| crystal | symmetry | case | functional | remark | result |
|---|---|---|---|---|---|
| AlN(0001) surface | P63mc | wurtzite, 19.9 Å slab relaxed in a 1×1 surface cell, cleaved between planes 1.90 Å apart, N-terminated face (opposite face Al-terminated), outermost N atom | r²SCAN | may depend on the slab's thickness | outward displacement from the ideal bulk position -0.21 angstrom; magnitude of the lateral shift from the unrelaxed bulk position 0.00 angstrom; QTAIM atomic charge -1.94 e; closest N-Al contact 1.833 angstrom; on-site magnetic moment m 0.40 μ_B |
| Co | P63/mmc | [-12-10] step (for a miscut toward (0001)) on the (10-11) surface, average over 8-fold coordinated Co atoms (cutoff 2.92 Å) on the unreconstructed (30-34) vicinal surface, monolayer-high steps, 14.5 Å wide terraces with closely spaced top two planes, edge termination second lowest in PBEsol energy, with 7-fold coordinated Co as its least coordinated atom | PBEsol | - | outward displacement from the bulk position normal to the vicinal surface -0.04 angstrom; average relative bond-length change Δd/d_bulk -0.8 %; occupied d-band center relative to the Fermi level -2.00 eV; on-site magnetic moment m 1.77 μ_B |
| W | Im-3m | step kink (step edge ∥ [1-11]) on the (110) surface, for the tungsten atom having 13 neighbors in a 3.28 Å radius, on the unreconstructed high-index (15 10 -3) face with one kink every 10.0 Å and 8.8 Å wide terraces | PBEsol | - | outward displacement from the bulk position normal to the vicinal surface 0.00 angstrom; average relative bond-length change Δd/d_bulk -0.7 %; occupied d-band center relative to the Fermi level -3.10 eV |
| Pt | Fm-3m | [11-2]-oriented open step edge on the (111) face, 8-fold coordinated Pt atom (neighbors within 3.32 Å) on the stepped (243) surface with 8.3 Å wide terraces and unreconstructed single-layer steps | PBEsol | - | outward displacement from the bulk position normal to the vicinal surface -0.13 angstrom; average relative bond-length change Δd/d_bulk -1.4 %; occupied d-band center relative to the Fermi level -2.74 eV |
| PtCoO2 | R-3m | (0001) surface, delafossite structure, 17.8 Å slab, relaxed in the 1×1 cell, cut between atomic planes 2.00 Å apart, with O outermost on one side and Pt on the other, on the side cut with Pt outermost, for the outermost Pt atom | r²SCAN | r2SCAN probably overstates the clean faces' magnetism | outward displacement from the ideal bulk position 0.14 angstrom; magnitude of the lateral shift from the unrelaxed bulk position 0.01 angstrom; QTAIM atomic charge 0.19 e; closest Pt-O contact 2.141 angstrom; on-site magnetic moment m 0.95 μ_B |